First-principles data

Crystal; Space group; Method; Result
Sc₈PSe₃S₄; R3̄m, rhombohedral; r2SCAN; "PDOS(EF) of scandium 3d orbitals per eV per atom of Sc 0.84; PDOS(EF) of phosphorus 3p orbitals per eV per atom of P 0.053; PDOS(EF) of selenium 4p orbitals per eV per atom of Se 0.075; PDOS(EF) of sulfur 3p orbitals per eV per atom of S 0.047"
FeNi9Al2; P4/mmm; r2SCAN; "μ_Fe 3.20 Bohr magnetons; μ_Al -0.04 Bohr magnetons"
PtCuAu2; P4mm; r2SCAN; "avg. Bader vol. (Pt) 17.0 Å3; avg. Bader vol. (Cu) 10.3 Å3; avg. Bader vol. (Au) 17.2 Å3"
Pt₂InSn₂; P6₃/mmc, hexagonal; r2SCAN; "Sn 5s PDOS per atom integrated over occupied states 1.4; DOS-weighted average of E − EF over occupied Sn 5s states -7.57 eV; Sn 5p PDOS per atom integrated over occupied states 2.4; DOS-weighted average of E − EF over occupied Sn 5p states -3.85 eV"